We ran HSE06 on K2PbGeI6 (space group Pc, monoclinic) and found that its computed energy band gap is 2.52 eV.
We ran DD-r2SCANH with spin-orbit coupling on Na6MgCH4I8 (space group F-43m, cubic) and found that its computed energy band gap is 5.75 eV.
We ran HSE06 on KGeBrCl2 (space group Pna21, orthorhombic) and found that its computed energy band gap is 3.02 eV.
When SrPd2H3 (space group Immm, orthorhombic) is calculated with PBEsol, the computed energy band gap is 0.00 eV.
We ran r2SCAN+rVV10 on BiSbSe2I2 (space group P21/m, monoclinic) and found that its computed energy band gap is 1.57 eV.
When AlNSCl3 (space group C2/m, monoclinic) is calculated with HSE06+D3, the computed energy band gap is 3.10 eV.
When TaFeAs (space group F-43m, cubic) is calculated with HSE06, the computed energy band gap is 1.69 eV.
When LaNiGe3 (space group I4mm, tetragonal) is calculated with r2SCAN, the computed energy band gap is 0.00 eV.
We ran r2SCAN on K2Pb2O3 (space group R32, rhombohedral) and found that its computed energy band gap is 2.14 eV.
We ran r2SCAN on TlGaO2 (space group R32, rhombohedral) and found that its computed energy band gap is 2.97 eV.
When BaMn2P2 (space group I4/mmm) is calculated with HSE06, the computed energy band gap is 1.03 eV.
When β-tin monosulfide (space group Cmcm, orthorhombic) is calculated with HSE06, the computed energy band gap is 0.73 eV. Measurements on SnS (Pnma) find a band gap of 1.07 eV.
We ran r2SCAN+rVV10 on NiBi2 (space group Fm-3m) and found that its computed energy band gap is 0.00 eV.
When RbMoSbO6 (space group Ima2) is calculated with HSE06, the computed energy band gap is 3.91 eV.
When tellurium diiodide (TeI2) (space group C2/m, monoclinic) is calculated with r2SCAN+rVV10, the computed energy band gap is 0.23 eV.
When Mg(CN)2 (space group P-43m) is calculated with GW (G0W0@r2SCAN), the computed energy band gap is 11.18 eV.
We ran HSE06 on Ca3Sc2Ti3O12 (space group Ia-3d, cubic) and found that its computed energy band gap is 5.76 eV.
When Nb2GaSb3 (space group P-4m2, tetragonal) is calculated with r2SCAN, the computed energy band gap is 0.00 eV.
When aluminum thiophosphate (AlPS4) (space group P-42c, tetragonal) is calculated with HSE06, the computed energy band gap is 3.30 eV.
When SbOI (space group Pnma) is calculated with HSE06, the computed energy band gap is 1.92 eV.
When KYSiS4 (space group P21, monoclinic) is calculated with r2SCAN+rVV10, the computed energy band gap is 3.16 eV.
We ran HSE06 on BaPb4(PO4)3(OH) (space group P63) and found that its computed energy band gap is 5.10 eV.
When KScS2 (space group R-3m) is calculated with HSE06, the computed energy band gap is 2.79 eV.
When K2Mg(TeO3)2 (space group R-3m, rhombohedral) is calculated with HSE06, the computed energy band gap is 5.11 eV.
When calcite LuBO3 (space group R-3c) is calculated with HSE06, the computed energy band gap is 6.91 eV.
We ran HSE06 on K3Na2I5 (space group Immm) and found that its computed energy band gap is 4.80 eV.
When CsBi2ClF6 (space group Imm2, orthorhombic) is calculated with DD-RSH-CAM with spin-orbit coupling, the computed energy band gap is 6.53 eV.
When zinc tungstate (ZnWO4) (space group P2/c, monoclinic) is calculated with HSE06, the computed energy band gap is 4.41 eV.
When cesium aluminum hydride (CsAlH4) (space group F-43m, cubic) is calculated with HSE06, the computed energy band gap is 5.73 eV.
We ran PBEsol on PdSnPo (space group P213, cubic) and found that its computed energy band gap is 0.00 eV.
When K2SiSb2 (space group Ibam, orthorhombic) is calculated with DD-r2SCANH with spin-orbit coupling, the computed energy band gap is 1.42 eV.
We ran DD-r2SCANH with spin-orbit coupling on Ba2SnBrF5 (space group P4mm, tetragonal) and found that its computed energy band gap is 7.06 eV.